Crystal; Case; Theory; Remark; avg. out-of-plane polar cation–anion offset (bulk) [Å]
a shorted capacitor of polar (Pca21) Hf0.5Zr0.5O2 (001) between N-ended TiN(111) electrodes; 8 cation planes thick, ordered alloy, rock-salt TiN strained to fit the film, abrupt single-domain model, polarization counted from cubic fluorite, with 1 O removed for each outermost cation at its top interface, polarized toward the top interface; r2SCAN+rVV10; not checked against measurements; 0.29
a shorted capacitor of wurtzite Ga0.67Sc0.33N (0001) between V-ended VN(111) electrodes; 8 cation planes thick, ordered alloy with zigzag chains of the rarer cation, rock-salt VN strained to fit the film, single domain; r2SCAN+rVV10; not checked against measurements; 0.58
shorted MIM capacitor with a wurtzite GaN(0001) layer and SrVO₃(001) electrodes (SrO termination); cubic-phase perovskite SrVO₃ strained onto a film of 8 cation planes, atomically abrupt contacts, single-domain state; r2SCAN+rVV10; not checked against measurements; 0.64
wurtzite Al₀.₆₇Sc₀.₃₃N(0001) film sandwiched between two Mo(110) electrodes under short-circuit boundary conditions; 8 cation planes thick, ordered alloy with zigzag chains of the rarer cation, bcc Mo strained to fit the film, abrupt single-domain model, with Pt in place of the metal of the electrode's first plane at its top interface, polarized toward the top interface; r2SCAN+rVV10; not checked against measurements; 0.50
polar tetragonal (P4mm) PbTiO₃(001) slab between the (001) faces of two short-circuited silver electrodes; thickness 16 cation planes, terminated by TiO₂ at the lower and PbO at the upper interface, face-centered cubic silver strained to match the film, abrupt junctions, single domain, P spontaneously reversed to point to the top electrode; r2SCAN+rVV10; not checked against measurements; 0.41
a shorted capacitor of polar (Pca21) Hf0.5Zr0.5O2 (001) on Ti-ended TiN(111) and under Au(111); 8 cation planes thick, ordered alloy, rock-salt TiN and fcc Au strained to fit the film, abrupt single-domain model, polarization counted from cubic fluorite, polarized toward the top interface; r2SCAN+rVV10; not checked against measurements; 0.29
short-circuited TiC(111)/wz-Ga₀.₆₇Sc₀.₃₃N(0001)/TiC(111) heterostructure with each electrode terminated by its Ti plane; monodomain ordered-alloy slab of 8 cation planes, minority cations forming zigzag chains, NaCl-structure TiC strained to be commensurate with the slab; r2SCAN+rVV10; not checked against measurements; 0.58